## cubic ZrRh₃B [Pm-3m]
r2SCAN+rVV10 results
net spin moment: 0.0 μB/atom

## CaCu4Al [Cmmm]
r2SCAN results
heat of formation: -0.2 eV per atom

## orthorhombic Mo₂ReSi₆ [Immm]
r2SCAN results
ρ: 7.63 g/cm3
atomisation energy per atom: 5.60 eV per atom
electronic density of states at the Fermi level N(EF): 0.25 per eV per atom

## trigonal LiYS₂ [P-3m1]
r2SCAN+rVV10 results
ρ: 3.24 g/cm3
decomposition energy (negative if stable): 61 meV per atom
atomisation energy per atom: 5.10 eV per atom

## cubic potassium zinc fluoride
r2SCAN+U, scaled to measurement results
r2SCAN+U-derived photon energy of Mn(II) emission: 2.07 eV

## PbSnTe2 [P4/mmm]
r2SCAN+rVV10 results
atomic volume: 33 Å^3/atom

## tetragonal Zr₂Pb [I4/mmm]
r2SCAN results
ρ: 9.16 g/cm3
decomposition energy (negative if stable): 23 meV per atom
atomisation energy per atom: 5.04 eV per atom
electronic density of states at the Fermi level N(EF): 0.77 per eV per atom

## orthorhombic LaCoSn₂ [Cmcm]
r2SCAN+rVV10 results
ρ: 7.81 g/cm3
decomposition energy (negative if stable): 49 meV per atom
atomisation energy per atom: 4.56 eV per atom
electronic density of states at the Fermi level N(EF): 0.55 per eV per atom